{"formula": "hexagonal SnSc2", "sg": "P63/mmc, No. 194", "xc": "DFT-PBEsol", "volume [Å³ per atom]": 21.8}